At the rev-vdW-DF2 level, Ba2TlNbO6 (Fm-3m) (remark: doubtful: it includes the strain energy of another functional's geometry) shows a ΔE relative to I4/m of 7.71 meV/atom.